DFT results

We ran DFT (r2SCAN) on Ga2ScY (Amm2, #38) and found that its number of 4p electrons per gallium atom in filled states is 2.5 and its normalized first moment of the occupied Ga 4p projected density of states about E_F is -2.01 eV. We ran r2SCAN+rVV10 on C8H10CdCl2N4 (Pc, #7) and found that its number of 1s electrons per hydrogen atom in filled states is 0.7, its normalized first moment of the occupied H 1s projected density of states about the VBM is -5.71 eV, its number of 3p electrons per chlorine atom in filled states is 5.7 and its normalized first moment of the occupied Cl 3p projected density of states about the VBM is -1.18 eV. We ran DFT (r2SCAN) on Ba2Ga3Rh2 (P21/c, #14) and found that its number of 4p electrons per gallium atom in filled states is 2.3 and its normalized first moment of the occupied Ga 4p projected density of states about E_F is -2.18 eV. We ran DFT (r2SCAN) on shandite-type Ni3Pb2Se2 and found that its number of 4p electrons per selenium atom in filled states is 4.5 and its normalized first moment of the occupied Se 4p projected density of states about E_F is -4.15 eV. When Mg3PdGa3Si2 (P-62m) is calculated with DFT (r2SCAN), the number of 3p electrons per silicon atom in filled states is 3.5 and the normalized first moment of the occupied Si 3p projected density of states about E_F is -3.22 eV. When Y4PdGa12 (Im-3m) is calculated with DFT (r2SCAN), the number of 4d electrons per yttrium atom in filled states is 2.3, the normalized first moment of the occupied Y 4d projected density of states about E_F is -2.72 eV, the number of 4d electrons per palladium atom in filled states is 9.2, the normalized first moment of the occupied Pd 4d projected density of states about E_F is -3.91 eV, the number of 4s electrons per gallium atom in filled states is 1.1 and the normalized first moment of the occupied Ga 4s projected density of states about E_F is -6.41 eV. We ran r2SCAN+rVV10 on C12H12Cu2O4S4 (P21/c, #14) and found that its number of 2p electrons per oxygen atom in filled states is 4.7, its normalized first moment of the occupied O 2p projected density of states about the VBM is -4.86 eV, its number of 3p electrons per sulfur atom in filled states is 3.9 and its normalized first moment of the occupied S 3p projected density of states about the VBM is -4.46 eV. We ran DFT (r2SCAN) on La5Pb3Sb (P63/mcm, #193) and found that its number of 6p electrons per lead atom in filled states is 3.0, its normalized first moment of the occupied Pb 6p projected density of states about E_F is -1.41 eV, its number of 5s electrons per antimony atom in filled states is 1.4, its normalized first moment of the occupied Sb 5s projected density of states about E_F is -8.98 eV, its number of 5p electrons per antimony atom in filled states is 3.4 and its normalized first moment of the occupied Sb 5p projected density of states about E_F is -2.29 eV. We ran r2SCAN+rVV10 on CdCsNpTe3 (Cmcm, #63) and found that its number of 5p electrons per cesium atom in filled states is 6.0, its normalized first moment of the occupied Cs 5p projected density of states about the VBM is -9.12 eV, its number of 4d electrons per cadmium atom in filled states is 10, its normalized first moment of the occupied Cd 4d projected density of states about the VBM is -9.19 eV, its number of 6d electrons per neptunium atom in filled states is 2.0 and its number of 5f electrons per neptunium atom in filled states is 4.2. We ran DFT (r2SCAN) on Cu2Pd9Zn (P4/mmm, #123) and found that its number of 4d electrons per palladium atom in filled states is 9.4, its normalized first moment of the occupied Pd 4d projected density of states about E_F is -2.66 eV, its number of 3d electrons per copper atom in filled states is 9.8, its normalized first moment of the occupied Cu 3d projected density of states about E_F is -2.09 eV, its number of 3d electrons per zinc atom in filled states is 10 and its normalized first moment of the occupied Zn 3d projected density of states about E_F is -7.02 eV. When In2Rh3SnY3 (Amm2, #38) is calculated with DFT (r2SCAN), the number of 5p electrons per indium atom in filled states is 2.1, the normalized first moment of the occupied In 5p projected density of states about E_F is -2.54 eV, the number of 5s electrons per tin atom in filled states is 1.3, the normalized first moment of the occupied Sn 5s projected density of states about E_F is -8.00 eV, the number of 5p electrons per tin atom in filled states is 2.7 and the normalized first moment of the occupied Sn 5p projected density of states about E_F is -3.02 eV. We ran DFT (r2SCAN) on SrCu2(BO3)2 (SCBO) (I-42m, #121) and found that its number of 3d electrons per copper atom in filled states is 9.2, its normalized first moment of the occupied Cu 3d projected density of states about the VBM is -2.23 eV, its number of 2p electrons per boron atom in filled states is 1.0, its normalized first moment of the occupied B 2p projected density of states about the VBM is -5.39 eV, its number of 2p electrons per oxygen atom in filled states is 5.0 and its normalized first moment of the occupied O 2p projected density of states about the VBM is -3.94 eV.